Computed values

When Ca4FeNi2C5 (C2/m) (-1.5% biaxial strain in the (001) plane) is calculated with DFT (r2SCAN) (remark: not the ground state), the net moment is 0.17 μB per atom.

When RbNaIrF6 (P312) is calculated with DFT-LDA, the net moment is 0.11 μB per atom.

We ran hybrid DFT (HSE06) on CrO (P42/mmc) (-1.6% biaxial strain in the (001) plane) and found that its net moment is 0.00 μB per atom.

We ran BEEF-vdW on Mn3Fe4Co (P2/m) and found that its net moment is 1.74 μB per atom.

We ran DFT (r2SCAN) on Mo2Ir3Co3 (Pm) (uniaxial ε_[100] = +1.5%, ε⊥ = 0) and found that its net moment is 0.44 μB per atom.

When Fe3Co3Pt2 (Pmm2) is calculated with EV93, the net moment is 1.82 μB per atom.

When Fe4Co4PtNi (Amm2) (under 15 GPa) is calculated with DFT (r2SCAN), the net moment is 1.88 μB per atom.

We ran DFT (PBEsol) on YTiBr6 (Fm-3m) and found that its net moment is 0.12 μB per atom.

When Cu2InMnSe4 (I-42m) is calculated with hybrid DFT (HSE06), the net moment is 0.50 μB per atom.

We ran TPSSh on GdGaO3 (Pm-3m) and found that its net moment is 1.40 μB per atom.

We ran DFT (r2SCAN) on Gd2SbO2 (I4/mmm) and found that its net moment is 2.80 μB per atom.

When WRhCoCu (F-43m) is calculated with DFT-LDA (remark: doubtful), the net moment is 0.00 μB per atom.

When PuGa2 (P6/mmm) (+2.25% (11-20) biaxial strain) is calculated with mTASK, the net moment is 2.03 μB per atom.

When ErZrCo2 (Fm-3m) is calculated with DFT-LDA, the net moment is 0.00 μB per atom.

We ran MS-PBEl on MoCrIr6 (P4/mmm) (uniaxial ε_[100] = -4.5%, ε⊥ = 0) and found that its net moment is 0.24 μB per atom.

We ran DFT (PBEsol) on SrCu3Si4O12 (Im-3) and found that its net moment is 0.15 μB per atom.